HSE06 gives Bi on Si's site next to interstitial Si in diamond cubic Si (Fd-3m) (charge 0, spin 1/2, about Cs symmetry) a sum of Bi atomic spin populations of 0.40 electrons and a sum of Si atomic spin populations of 0.60 electrons.